First-principles data

N5Nb4 (I4/m, tetragonal) | r2SCAN meta-GGA | mean specific surface energy of the Wulff polyhedron 1.41 J/m² | area fraction of the dominant facet family in the Wulff shape 61 % | flatness of the Wulff polyhedron 1.04 | elongation of the Wulff polyhedron 1 | degree of sphericity of the equilibrium crystal habit 0.83 | formation energy of a 5-nanometer particle -1.089 eV per atom